{"compound": "Pnma InSbS3(001) on Fd-3m Si(100)", "method": "r2SCAN+rVV10", "shortest distance across the interface [Å]": 2.12, "interface dipole [eV]": -0.0578}
{"compound": "I4/mmm Y2BiO2(001) on Fm-3m TiN(100)", "method": "r2SCAN+rVV10", "work of separation [J m⁻²]": 1.54, "shortest distance across the interface [Å]": 2.46, "work function difference (Y2BiO2 minus TiN) [eV]": 1.35}
{"compound": "BN(0001) (P63/mmc) with a LaPd3(111) (Pm-3m) overlayer", "method": "r2SCAN+rVV10 with HSE06 band edges", "remark": "this method failed a lab check: a barrier's change between two metals on one substrate", "n-SBH [eV]": 1.61, "p-SBH [eV]": 3.91}
{"compound": "interface of In0.8125Ga0.1875As0.6875P0.3125 with In0.875Ga0.125As0.625P0.375, (001) orientation, at the in-plane lattice constant of InP", "method": "HSE06 + SOC", "electron barrier from In0.8125Ga0.1875As0.6875P0.3125 into In0.875Ga0.125As0.625P0.375 [eV]": -0.0188, "hole barrier from In0.8125Ga0.1875As0.6875P0.3125 into In0.875Ga0.125As0.625P0.375 [eV]": 0.0192, "theoretical E_g(In0.8125Ga0.1875As0.6875P0.3125) [eV]": 0.728, "theoretical E_g(In0.875Ga0.125As0.625P0.375) [eV]": 0.729}
{"compound": "ZnS(110) (F-43m)/CsPbBr3(010) (Pnma) interface", "method": "r2SCAN+rVV10", "work of separation [J m⁻²]": 0.472, "shortest distance across the interface [Å]": 2.57, "interface dipole [eV]": 0.266}
{"compound": "P42/mnm MgF2(101) on R-3 ZnPdF6(11-20)", "method": "r2SCAN+rVV10", "work of separation [J m⁻²]": 0.664, "shortest distance across the interface [Å]": 1.95, "interface dipole [eV]": -0.631}
{"compound": "C2/c LuNbO4(010) on P42/nmc HfO2(001)", "method": "r2SCAN+rVV10 with HSE06 band edges", "hole barrier from LuNbO4 into HfO2 [eV]": 0.194, "electron barrier from HfO2 into LuNbO4 [eV]": -0.907}
{"compound": "AlN(11-20) (P63mc)/Rb2PtC2(10-10) (P-3m1)", "method": "r2SCAN+rVV10 with HSE06 band edges", "hole barrier from AlN into Rb2PtC2 [eV]": -3.69, "electron barrier from Rb2PtC2 into AlN [eV]": 0.466}